Calculated properties

formula & system & functional & remark & ΔE$_B$(O 1s, initial state) with respect to the pristine-film O average [eV] & O 1s BE shift (initial state only, same atom, defective minus pristine) [eV] \\
\hline
a-InGaZnO$_4$ & O atom (bonded to 1 In, 1 Ga and 2 Zn; 3.08 Å from the defect) at an O vacancy (charge +2; the missing O was bonded to 2 In and 2 Zn; nearest metals Zn at 2.0 Å, In at 2.2 Å, In at 2.5 Å, Zn at 2.6 Å and Ga at 3.1 Å) & r2SCAN & not checked against measurements; a learned potential made the glass; includes a lasting rearrangement of the glass; without the cell's charged background, about 0.2 eV higher per unit of positive charge; with the core hole its sign may differ & 1.02 & 0.23 \\